Computed values

| Crystal | Symmetry | Case | Functional | E_vac − E_VBM [eV] |
|---|---|---|---|---|
| monoclinic SrMg2Ga2N4 (strontium magnesium gallium nitride) | No. 12 | (20-3)-oriented surface | DFT (r2SCAN) | 3.77 |
| tetragonal NbSiO4 | No. 141 | (100)-oriented surface | DFT (r2SCAN) | 4.29 |
| Mn5O8 | C2/m | (100) surface | r2SCAN+U | 4.75 |
| Zn2VO4 | P4122 | (110) surface | DFT (r2SCAN) | 4.64 |